Simulation summary

When a surface Al atom (bonded to 4 O, and to P of the adsorbate; 1.2 Å below the adsorbate-free surface's top heavy atom) beside intact adsorbed PH3 on clean amorphous Al2O3 surface (surface coverage 0.90 nm⁻²) is calculated with r2SCAN+rVV10 (remark: one small patch, and a learned potential made the glass), the distance from Al to its nearest bonded O neighbour is 1.72 angstrom, the max. Al-O bond distance is 1.88 angstrom and the Al(surface)-P(adsorbate) bond distance is 2.59 angstrom. When an O atom (bonded to 2 Ga; 2.67 Å from the defect) at interstitial H (charge -1; as a hydroxyl; nearest metals Ga at 2.3 Å, Ga at 2.3 Å, Ga at 2.4 Å, Ga at 2.5 Å and Ga at 2.9 Å) in am-Ga2O3 is calculated with r2SCAN (remark: not checked against measurements; a learned potential made the glass; metals trap two of the electrons; includes a lasting rearrangement of the glass; without the cell's charged background, about 0.2 eV higher per unit of positive charge; with the core hole its sign may differ), the initial-state contribution to the O 1s binding energy shift from the average over O atoms in the defect-free film is -0.24 eV and the initial-state O 1s core-level shift (CLS) from the same atom's binding energy in the pristine structure is 0.12 eV. When the reaction Ti(N(CH3)2)3(Cp)* → Ti(CH3NCH2)(N(CH3)2)2(Cp)* + H* on N/Ti-terminated TiN(100) is calculated with rev-vdW-DF2 (remark: this method missed its lab check; the barrier may be too low, as DFT didn't follow the whole path), the activation energy (E_a) relative to the adsorbed reactant state is 0.83 eV and the E_a,app (from the gas-phase reactant) is -0.21 eV. When a Cu substitutional on Y in cubic Y2O3 in No. 206 (6-fold O-coordinated Y site, mean distance 2.28 Å, total magnetic moment 1 μB for q = +1 and 2 μB for q = 0, metastable configuration for q = 0) is calculated with r2SCAN (remark: a lower electronic state was found; one vibration describes it poorly; from an extrapolated curve; such values missed their lab check), the electron–phonon coupling strength (Huang–Rhys factor) in charge state +1, from the geometry of charge state 0 is 37. We ran r2SCAN on an N atom (bonded to 5 Ta at 2.11 to 2.28 Å; 2.5 Å from the defect's centre; in the electrode's outer plane) at interstitial O (1.9 Å into the amorphous HfO2 from the electrode's outer plane) in a stack of metal-insulator-metal stack (amorphous HfO2, TaN(001) electrodes, O excess of 4.8 atoms/nm²) (remark: one small model of the interface; the stack has a lower, rebuilt form; includes a wider rearrangement of the stack) and found that its net atomic charge of N from Bader analysis of the ground state is -1.78 e. When Ta at the Σ5 (310)[001] symmetric tilt grain boundary in fcc Ir (1.07 solute atoms per nm²) is calculated with RPBE (remark: the same calculation in r2SCAN missed its lab check), the minimum segregation energy over all sites, relative to the most stable bulk Ir site (negative if bound) is -0.31 eV. When the gas-phase ligand exchange MoO2Br2 + SiCl(CH3)3 → MoO2BrCl + SiBr(CH3)3 is calculated with ωB97X-D3(BJ), the ΔS_r(T = 298 K, P = 1 bar) is 6.6 J/(mol K) and the zero-point energy correction to the reaction enthalpy is 0.2 kJ mol⁻¹. When the Se–vacancy complex (Se_{P}–V_{In}) in InP (charge -1, spin 1/2, about Cs symmetry, nucleus: P with 4 In at 2.56 to 2.57 Å, 4.05 Å from the atom with the most spin) is calculated with DD-PBE0 on HSE06 geometries, the spin density integrated over the atom's Voronoi cell is 0.041 electrons. We ran r2SCAN on the N–O complex (N_{C}–O_{C}) in 4H-SiC (hexagonal and quasi-cubic C sites, net spin 1 μB at charge 0 and 0 μB at charge -1, metastable configuration at charge -1) (remark: one charge is never the lowest (negative U); one charge would lose its carrier to a band; from an extrapolated curve; such values missed their lab check) and found that its Franck–Condon shift d_FC in charge state -1, from the geometry of charge state 0 is 0.42 eV and its electron–phonon coupling strength (Huang–Rhys factor) in charge state -1, from the geometry of charge state 0 is 12. When an O atom (bonded to 2 In and 1 Ga; 3.67 Å from the defect) at interstitial H (charge -1; as a hydroxyl; nearest metals Zn at 2.5 Å, Zn at 2.5 Å, Zn at 2.7 Å, Ga at 2.8 Å and In at 3.1 Å) in amorphous In-Ga-Zn-O (In:Ga:Zn = 1:1:2) is calculated with HSE06 on r2SCAN geometries (remark: such values missed their lab check; a learned potential made the glass; it may ionize in a larger cell; metals trap two of the electrons, and in HSE06 such forms are almost never as stable as charge +1; includes a lasting rearrangement of the glass), the ¹⁷O quadrupolar coupling constant C_Q is 3.96 MHz. When vacancy-mediated migration of Pd in HfC in No. 225 (substitutional on the C site, paired with V_C) is calculated with r2SCAN, the local magnetic moment on Pd in the most stable configuration is 0 μB, the ground-state relaxation volume is 15.4 Å3, the d_min(Pd-Hf) in the lowest-energy configuration is 2.48 angstrom and the d_min(Pd-C) in the lowest-energy configuration is 3.22 angstrom. When VSi2 in No. 180 (C40 crystal, shear plane (0001), shear direction [01-10], cell otherwise free to relax) is calculated with r2SCAN, the bond length d of the most stretched Si–Si pair at a shear strain of 17.5% is 2.623 angstrom, the bond length d of the most stretched Si–Si pair at a shear strain of 21% is 2.655 angstrom, the bond length d of the most stretched Si–Si pair at a shear strain of 22.8% is 2.656 angstrom and the bond length d of the most stretched Si–Si pair at a shear strain of 24.5% is 2.609 angstrom. We ran LAK on r2SCAN geometries on a Ga atom (bonded to 4 O; 2.85 Å from the defect) at an O vacancy holding one H (charge +1; as H on metal; the missing O was bonded to 2 In and 1 Ga; nearest metals Ga at 1.9 Å, In at 1.9 Å, In at 2.5 Å, Ga at 2.9 Å and Zn at 3.0 Å) in amorphous In-Ga-Zn-O (In:Ga:Zn = 2:3:1) (remark: such values missed their lab check; a learned potential made the glass) and found that its ⁷¹Ga quadrupolar coupling constant C_Q is 6.2 MHz. When polar orthorhombic (Pca21) Hf0.5Zr0.5O2 with Y on 9.38% of the cation sites and V on 9.38% of the cation sites (stress-free, one quasi-random Hf13Zr13Y3V3O64 cell, uniform polarization reversal through the tetragonal structure) is calculated with r2SCAN (remark: not checked against measurements; the polar phase is strongly distorted), the polarization reversal barrier is 38.2 meV per formula unit, the energy difference between the reversed and initial states at fixed dopant positions is 9.6 meV per formula unit and the half of the polarisation reversal 2P_s along the c-axis is 33.7 μC/cm2. When the band of the rock of CH3 bonded to N (the highest in wavenumber of 3 such; 3 modes per cell) at the reacting site after the step O-SiMe3* + Sn(NMe2)4 → O-Sn(NMe2)3* + SiMe3(NMe2) (earlier: SiMe3(NMe2) binds at O-H and loses NMe2 as HNMe2) on alpha-cristobalite SiO2 (101) surface carrying 4.9 × 10¹⁴ single silanols/cm² (simulation cell of 1.6 nm²) is calculated with PBEsol (remark: not checked against measurements; the product may have lower forms), the I_IR per cell (E ⊥ surface) is 20 km/mol. We ran HSE06 on r2SCAN geometries on an O atom (bonded to 3 Ga; 3.27 Å from the defect) at interstitial H (charge -1; as H on metal; nearest metals Zn at 1.7 Å, Ga at 1.7 Å, Ga at 2.6 Å, Ga at 2.6 Å and Ga at 3.3 Å) in amorphous Ga-Zn oxide (Ga:Zn = 5:1) (remark: such values missed their lab check; a learned potential made the glass; usually not the lowest form at this charge) and found that its ¹⁷O quadrupolar coupling constant C_Q is 5.80 MHz. We ran HSE06 on a Sb substitutional on B in c-BAs (ground-state configuration in each charge state) (remark: not checked against measurements) and found that its (+2/+1) charge transition level above the VBM is 0.99 eV, its pressure coefficient of the (+2/+1) transition level relative to the valence band maximum is -1 meV/GPa and its pressure coefficient of E_C − ε(+2/+1) is -6 meV/GPa. When the recoil ejection of H from the surface of Ge(100)-(2×1):OH,H (one OH and one H per dimer, same-side OH ordering along the row) (one trajectory with 5.664 eV imparted along the outward normal to the topmost atom, H, held to the surface by 1 H-O bond, 1.28 nm² surface cell at 0 K) is calculated with r2SCAN molecular dynamics, the H height change z(1.72 fs) − z(0) is 0.53 angstrom, the H height change z(3.96 fs) − z(0) is 1.03 angstrom, the H height change z(8.47 fs) − z(0) is 1.56 angstrom, the H height change z(14.99 fs) − z(0) is 2.02 angstrom and the H height change z(22.67 fs) − z(0) is 2.51 angstrom. We ran r2SCAN on the recoil ejection of Br from the surface of initially clean Mo(110) with 10.7 Br atoms added per nm² (outermost Br coordinated to 1 Mo of the surface, kicked straight out along the normal, lateral cell area 0.84 nm², 0 K) and found that its Br–Mo distance (bond to the surface, before recoil) is 2.67 angstrom, its q_Bader of the kicked Br (before the kick) is -0.53 e and its mean Bader charge on the bonded Mo neighbors before the kick is 0.26 e. We ran HSE06 on r2SCAN geometries on an O atom (neighbours Ga at 1.77 Å (which has 4 O), Ga at 1.78 Å (4 O); 3.11 Å from the defect) at interstitial H (charge -1; as H on metal; nearest metals Ga at 1.5 Å, In at 2.5 Å, Ga at 2.8 Å, Ga at 2.9 Å and Ga at 3.2 Å) in amorphous In-Ga oxide (In:Ga = 1:5) (remark: such values missed their lab check; a learned potential made the glass; usually not the lowest form at this charge) and found that its ¹⁷O quadrupolar coupling constant C_Q is -6.46 MHz and its asymmetry parameter of the nuclear quadrupole interaction is 0.43. When a Zn atom (with a share of the trapped electrons; neighbours O at 1.94 and 2.05 Å; H at 1.69 Å; nearest metal Ga at 2.46 Å; 1.45 Å from the defect) at an O vacancy with one H 2.2 Å away (charge -1; as H on metal; the missing O was bonded to 1 In, 1 Ga and 2 Zn; the metals nearest to the vacant site are Zn at 1.4 Å, Ga at 1.5 Å, Zn at 2.0 Å, In at 2.4 Å and Zn at 3.4 Å) in amorphous In-Ga-Zn-O (In:Ga:Zn = 4:2:3) is calculated with HSE06 ΔSCF on r2SCAN geometries (remark: not checked against measurements; a learned potential made the glass; it may ionize in a larger cell; metals trap two of the electrons, and in HSE06 such forms are almost never as stable as charge +1; without the cell's charged background, about 0.2 eV higher per unit of positive charge), the XPS chemical shift ΔE_b of the Zn 2p level relative to its mean in the defect-free film is 0.10 eV. When substitutional Ni at the Ti site 5.1 Å below the Si/Ti-terminated TiSi(210) surface (b shortest, a longest axis (b < c < a)) is calculated with RPBE on rescaled rev-vdW-DF2 geometries (remark: the same calculation in rev-vdW-DF2 missed its lab check on pure metals), the energy of substituting an atom from ferromagnetic solid nickel for titanium, with the removed atom going to solid titanium is 2.06 eV. We ran r2SCAN on a regular O atom (as a self-trapping site) near the interface of amorphous HfO2 on amorphous InGaZn4O7 (at a depth of 3.6 Å in amorphous HfO2 from interface 2, 3-fold coordinated by Hf) (remark: one site in one model; shallow levels aren't counted) and found that its lowest-formation-energy charge state with the Fermi level at the valence band edge of amorphous InGaZn4O7 is 1 e and its thermodynamically stable charge state for E_F at the a-InGaZn4O7 CBM is 0.00 e. We ran PBEsol on the band of the antisymmetric N-H stretch of NH2 bonded to Al and Hf (one mode per cell) at the reacting site before the step N-H* + N-Hf(NH2)3* → (N)2Hf(NH2)2* + NH3 (earlier: HfCl4 binds at N-H and loses Cl as HCl, then NH3 replaces the grafted group's Cl with NH2, releasing HCl (three times)) on AlN(10-10) with 1 ML NH2 atop surface Al and 1 ML H atop surface N (one per site) (simulation cell of 0.9 nm²) (remark: another conformer than in r2SCAN+rVV10) and found that its mean bond distance of the stretching bonds is 1.029 angstrom. When a free-standing 0.96 nm diameter [110] nanowire of Al3Zr in I4/mmm (D023 structure, 24 atoms per repeat, as Al18Zr6) is calculated with PBEsol on rescaled r2SCAN geometries (remark: functionals differ widely on its moments), the DOS at E_F is 0.907 states/(eV atom). We ran r2SCAN on the O–O complex (O_{P}–O_{P}) in GaP (charge -2, C1 symmetry, local vibrational mode: the 2nd highest of 5, shared by the defect's O and O) (remark: the cell may be too small) and found that its ¹⁶O → ¹⁸O isotope shift of the harmonic frequency (both defect O atoms substituted) is -26.6 cm-1. We ran ωB97M-V/SMD//B3LYP-D4 on H2O + Sc(OH)2(OScCl2(H2O))(H2O) = ScCl2(OH)(H2O) + Sc(OH)3(H2O) (aqueous, left to right) (1 M undissociated species in pure water, implicit solvent only) (remark: checked against only a few measurements) and found that its change in Gibbs energy on reaction at 25 °C is 34.6 kJ mol⁻¹ and its change in electronic energy on reaction is 70.3 kJ mol⁻¹. When H3PO4-facilitated water attack on cluster-modeled SiO2 (Si(OH)3-OSi(OH)F2) with Si-O bond rupture in an aqueous medium (associative pathway, 3 additional explicit waters, etchant concentration 1 mol/L) is calculated with ωB97M-V/SMD//B3LYP-D4 (remark: this method missed its lab check), the gas-phase electronic term ΔE‡_gas of the Gibbs energy of activation at 25 °C is 63.9 kJ mol⁻¹, the ΔΔG‡_solv (continuum model, 25 °C) is 5.1 kJ mol⁻¹, the vibrational zero-point term in the activation Gibbs energy at T = 25 °C is -2.6 kJ mol⁻¹, the thermal enthalpy correction to ΔG‡ (excluding ZPE) at 25 °C is -6.6 kJ mol⁻¹ and the entropy term (-TΔS) of the free energy barrier at 25 °C is 14.0 kJ mol⁻¹. We ran r2SCAN on cleavage fracture on (100) planes in TiSi2 in No. 63 (C49-type (a < c < b setting), cleavage splitting one atomic layer between both surfaces, terminations of 1 Ti + 1 Si and 1 Ti + 3 Si per surface cell) (remark: r2SCAN probably overstates the clean faces' magnetism; this cut was chosen for its relaxed work, and a flat one may break fewer bonds) and found that its unrelaxed E_sep (opening δ = 1.4 Å) is 3.185 J/m², its unrelaxed E_sep (opening δ = 1.9 Å) is 3.770 J/m², its unrelaxed E_sep (opening δ = 2.6 Å) is 4.141 J/m², its unrelaxed E_sep (opening δ = 3.6 Å) is 4.388 J/m² and its unrelaxed cleavage energy at full separation is 4.508 J/m². When an excess chlorine atom in a-TaC (in one cell, at the most stable site, with nearby atoms Ta 2.57, Ta 2.62, Ta 2.73, C 2.79, Ta 2.81, C 2.85, C 2.89, C 2.94, Ta 3.15 Å away, without zero-point energy) is calculated with r2SCAN (remark: not checked against measurements; the glass itself settled at a site, which makes this unsure; a cell of the glass isn't fully settled; a most stable site has a host atom moved to another place, and a lower one may have been missed; a learned potential made the glass), the solution energy per atom at the most stable site relative to Cl2 gas is -1.60 eV. We ran r2SCAN on an In atom (bonded to 5 O; 3.49 Å from the defect) at an O vacancy with one H 3.9 Å away (charge -1; as H on metal; the missing O was bonded to 2 In and 1 Zn; the metals nearest to the vacant site are Ga at 1.1 Å, Zn at 1.8 Å, Zn at 2.0 Å, In at 3.3 Å and Zn at 3.4 Å) in amorphous In-Ga-Zn-O (In:Ga:Zn = 3:1:1) (remark: not checked against measurements; a learned potential made the glass; it may ionize in a larger cell; metals trap two of the electrons, and in HSE06 such forms are almost never as stable as charge +1; without the cell's charged background, about 0.2 eV higher per unit of positive charge; with the core hole its sign may differ) and found that its initial-state contribution to the In 1s binding energy shift from the average over In atoms in the defect-free film is 0.06 eV and its initial-state In 1s core-level shift (CLS) from the same atom's binding energy in the pristine structure is -0.28 eV. When an O atom (neighbours Ga at 1.86 Å (which has 4 O), Ga at 1.90 Å (5 O), Zn at 1.96 Å (4 O); 3.1 Å from the defect) at an O vacancy holding two H (charge 0; as two H on metals; the missing O was bonded to 4 Zn; nearest metals Zn at 1.6 Å, Zn at 1.8 Å, Zn at 2.3 Å, Zn at 2.6 Å and Zn at 3.4 Å) in non-crystalline Ga-Zn oxide of metal composition Ga:Zn = 1:2 is calculated with LAK ΔSCF on r2SCAN geometries (remark: not checked against measurements; a learned potential made the glass), the XPS chemical shift ΔE_b of the O 1s level relative to its mean in the defect-free film is -0.49 eV.